Simulation summary

When a Re substitutional on Al in cubic AlGa3P4 (P-43m) (ordered alloy) is calculated with DFT (r2SCAN), the distance from the Re atom to its nearest neighbour, P (charge +2) is 2.31 Å, the displacement of the Re atom from the lattice site (charge +2) is 0.01 Å, the distance from the Re atom to its nearest neighbour, P (charge +1) is 2.31 Å, the displacement of the Re atom from the lattice site (charge +1) is 0.01 Å, the distance from the Re atom to its nearest neighbour, P (charge 0) is 2.30 Å and the displacement of the Re atom from the lattice site (charge 0) is 0.01 Å.